{"formula": "Er3FeSi3", "sg": "C2/m", "xc": "DFT-r2SCAN", "elastic stiffness constant C46 [GPa]": 3.4}
{"formula": "tetragonal La₂PdAl₇ intermetallic", "sg": "P-4m2", "xc": "DFT-r2SCAN", "unscreened intraband plasma energy [eV]": 2.91, "lowest principal unscreened plasma frequency [eV]": 2.10, "position of the lowest plasmon resonance [eV]": 13.58, "Q_LSP (−ε′/ε″) at 633 nm": 0.30, "solar energy absorption of an opaque layer [%]": 37, "luminous transmittance T_lum for a 10 nm thin film [%]": 19}
{"formula": "orthorhombic NbMnCoIr intermetallic", "sg": "Pmmm", "xc": "DFT-r2SCAN", "Bader partial charge averaged over Nb sites [e]": 1.23, "Bader partial charge averaged over Mn sites [e]": 0.71, "Bader partial charge averaged over Co sites [e]": -0.39, "Bader partial charge averaged over Ir sites [e]": -1.55}
{"formula": "orthorhombic rubidium neodymium copper sulfide (RbNd₂CuS₄)", "sg": "Cmcm", "xc": "DFT-r2SCAN", "elastic stiffness constant C44 [GPa]": 23.9, "elastic stiffness constant C55 [GPa]": 28.8, "elastic stiffness constant C66 [GPa]": 39.6}